We ran SevenNet-l3i5 (machine-learned potential) on MgZnO2 (space group P3m1) (+3% biaxial strain in the (0001) plane) and found that its elastic strain energy is 12.11 meV/atom and its ⟨σ∥⟩ (tension positive) is 4.888 GPa.